{"formula": "SrYGa", "sg": "P4/nmm, No. 129", "xc": "HLE17", "average DOS within approximately ±0.4 eV of the Fermi level [states/eV per atom]": 0.629}
{"formula": "Zr4Ag", "sg": "I4/m", "xc": "GGA-PBEsol", "average DOS within approximately ±0.2 eV of the Fermi level [states/eV per atom]": 1.078}
{"formula": "Au4AgZn2Al", "sg": "R-3m, No. 166", "case": "neutral point defect Au_Zn, 32-atom cell", "xc": "GGA-PBEsol", "average DOS within approximately ±0.4 eV of the Fermi level [states/eV per atom]": 0.273}
{"formula": "Pd3CuIn2", "sg": "P4/mmm, No. 123", "case": "(110) surface, 6.9 Å film", "xc": "r2SCAN meta-GGA", "surface energy per unit area [J m⁻²]": 0.95}
{"formula": "MgCdZn2Te4", "sg": "Amm2", "case": "Ga substituting for Zn, 1 in 8", "xc": "r2SCAN meta-GGA", "energy of substitution [eV]": 1.20}
{"formula": "ReOF2", "case": "point defect Mn_Re in a sheet, 1 in 8", "xc": "r2SCAN+rVV10", "remark": "doubtful", "electron affinity [eV]": 7.12}
{"formula": "Zr2N2Te", "sg": "P63/mmc", "case": "(11-20) surface, 7.3 Å film", "xc": "HISS", "remark": "doubtful: it includes the strain energy of another functional's geometry", "surface energy per unit area [J m⁻²]": 1.06}
{"formula": "Ta2W3MoN6", "sg": "Cm", "case": "neutral W-on-Ta antisite (site 2 of 2), 36-atom cell", "xc": "HSE12s", "average DOS within approximately ±0.4 eV of the Fermi level [states/eV per atom]": 0.401}
{"formula": "RuC2", "sg": "Pmmn, No. 59", "xc": "DFT-LDA", "calculated bandgap [eV]": 0.00}
{"formula": "IrRhCo2", "sg": "I-4m2, No. 119", "xc": "rev-vdW-DF2", "average DOS within approximately ±0.2 eV of the Fermi level [states/eV per atom]": 1.485, "⟨v_F⟩ [10⁵ m/s]": 3.029, "near-E_F spin polarization [%]": -8.63, "largest local magnetic moment (spin contribution) [μ_B]": 1.218}
{"formula": "Y4AsP2Sb", "sg": "Cmmm, No. 65", "xc": "BLYP", "average DOS within approximately ±0.4 eV of the Fermi level [states/eV per atom]": 0.121}
{"formula": "In5AlPSb5", "sg": "P1, No. 1", "case": "neutral point defect P_Sb (site 2 of 5), 36-atom cell", "xc": "HISS", "calculated max. energy gap near E_F [eV]": 0.553, "calculated energy separation between the highest filled and lowest empty states [eV]": 0.553}
{"formula": "YCo2AlC", "sg": "Cmcm, No. 63", "case": "(100) surface, 7.6 Å film", "xc": "r2SCAN+rVV10", "average DOS within approximately ±0.2 eV of the Fermi level [states/eV per atom]": 0.728}
{"formula": "UH2O4", "sg": "Cmce, No. 64", "case": "point defect Np_U, 1 in 8", "xc": "r2SCAN meta-GGA", "M_tot per cell [μ_B]": 1.001, "largest local magnetic moment (spin contribution) [μ_B]": 1.133}
{"formula": "W2SSe3", "sg": "P3m1, No. 156", "xc": "GW (G0W0@r2SCAN)", "calculated max. energy gap near E_F [eV]": 1.135, "calculated energy separation between the highest filled and lowest empty states [eV]": 1.135}
{"formula": "akimotoite (MgSiO3)", "sg": "R-3", "case": "Ti substituting for Si, 1 in 14", "xc": "r2SCAN+D3(BJ)", "energy of substitution [eV]": -0.72}
{"formula": "ZrAuIn", "sg": "P-62m, No. 189", "case": "(10-10) surface, 12.4 Å film", "xc": "PET-OMat-S (machine-learned potential)", "surface energy per unit area [J m⁻²]": 1.31}
{"formula": "Pt2PdAl", "sg": "Fmmm", "case": "neutral Pd-on-Pt antisite (12-fold site), 32-atom cell, from the pure elements", "xc": "r2SCAN+rVV10+SOC", "formation energy E_f [eV]": 0.10}
{"formula": "RbMgSb", "sg": "P4/nmm, No. 129", "case": "(100) surface, 21.8 Å film", "xc": "DFT-LDA", "ionization energy [eV]": 3.66}
{"formula": "V2IrC", "sg": "R3m, No. 160", "case": "(11-20) surface, 5.6 Å film", "xc": "HSEsol", "calculated bandgap [eV]": 0.00}
{"formula": "InAlBSb3", "sg": "Imm2, No. 44", "xc": "HSE06 hybrid DFT", "remark": "doubtful", "calculated bandgap [eV]": 0.21}
{"formula": "ScNi2Cu4", "sg": "I4/mmm, No. 139", "case": "(101) surface, 11.2 Å film", "xc": "DFT-LDA", "remark": "doubtful: it includes the strain energy of another functional's geometry", "surface energy per unit area [J m⁻²]": 2.20}
{"formula": "TaW3Mo8", "sg": "Immm, No. 71", "case": "(001) surface, 14.2 Å film", "xc": "HSE06 hybrid DFT", "average DOS within approximately ±0.2 eV of the Fermi level [states/eV per atom]": 0.521}
{"formula": "WInO4", "sg": "I41/a, No. 88", "xc": "GGA-PBEsol", "volume per atom [Å³ per atom]": 12.1}